{"compound": "InAlO3", "space_group": "R3m", "system": "uniaxial strain ∥ [0001]: +0.8%", "method": "LDA", "mean atomic volume [Å3/atom]": 10.7}
{"compound": "ZrTa2NbN4", "space_group": "Cmmm", "system": "at 3 GPa", "method": "SevenNet-l3i5 (machine-learned potential)", "mean atomic volume [Å3/atom]": 11.1}
{"compound": "GeO2", "space_group": "Fddd", "method": "PBEsol", "theoretical density [g/cm3]": 3.500, "average nearest-neighbor distance [Å]": 1.731, "unit-cell parameter a [Å]": 5.023, "b lattice parameter [Å]": 10.16, "lattice parameter c [Å]": 15.55, "mean distance d_avg of the 4 nearest atoms from the Ge site [Å]": 1.736, "lab value": "GeO2 (α): density = 6.239 g/cm³"}
{"compound": "InGaAlP3", "space_group": "P63mc", "method": "PET-OMat-S (machine-learned potential)", "E_f [eV atom⁻¹]": -0.39}
{"compound": "AlB5N6", "space_group": "Amm2", "method": "rev-vdW-DF2", "calculated band gap [eV]": 2.29}
{"compound": "HgZn3S2Se2", "space_group": "P3m1", "method": "Stillinger-Weber (force field)", "elastic stiffness coefficient c44 [GPa]": 24.74, "ν (Hill average)": 0.334, "longitudinal acoustic velocity (polycrystalline average) [km s⁻¹]": 4.431, "transverse elastic wave velocity in the polycrystal [km s⁻¹]": 2.214, "Debye temperature Θ_D from the average sound velocity [K]": 261.7}
{"compound": "wurtzite AlN", "system": "(10-10) biaxial strain, ε = -0.8%", "method": "PBEsol", "calculated band gap [eV]": 4.17, "lab value": "unstrained AlN (adamantine, P63mc): band gap = 6.2 eV (300 K)"}
{"compound": "VSnS4", "space_group": "P2/m", "system": "+1.6% uniaxial strain along [001]", "method": "LDA", "mean atomic volume [Å3/atom]": 18.8}